Formula  Theory  Remark  Result
surface dissociation step Ti(NH3)F3* + * → Ti(NH3)F2* + F* on N/Ti-terminated TiN(100)  rev-vdW-DF2  -  Ti-F distance in the transition state (breaking bond) 3.06 Å; magnitude of the transition state's imaginary frequency (rigid slab) 48 cm-1; net Bader charge on the adsorbate in the transition state -0.36 e; zero-point correction to the forward barrier 0.00 eV
the reaction TiF4* + AlI2* → AlFI2* + TiF3* on Al-terminated γ-TiAl(110)  rev-vdW-DF2  -  Ti-F distance in the transition state (breaking bond) 2.69 Å; F-Al distance in the transition state (forming bond) 2.04 Å; magnitude of the transition state's imaginary frequency (rigid slab) 95 cm-1; net Bader charge on the adsorbate in the transition state -2.65 e; zero-point correction to the forward barrier -0.03 eV
the reaction TiF3* → TiF2* + F* on Si-terminated C54-TiSi2(111)  rev-vdW-DF2  the saddle has no imaginary mode on a rigid slab  Ti-F distance in the transition state (breaking bond) 2.90 Å; net Bader charge on the adsorbate in the transition state -0.46 e; zero-point correction to the forward barrier -0.02 eV
step TiF4* + H* → TiF3* + HF* on Al3Ti(110) with Al termination  rev-vdW-DF2  the saddle is only one stage's, and another may be higher; DFT didn't follow the whole path  Ti-F distance in the transition state (breaking bond) 3.73 Å; F-H distance in the transition state (forming bond) 0.95 Å; magnitude of the transition state's imaginary frequency (rigid slab) 38 cm-1; net Bader charge on the adsorbate in the transition state -1.44 e; zero-point correction to the forward barrier 0.03 eV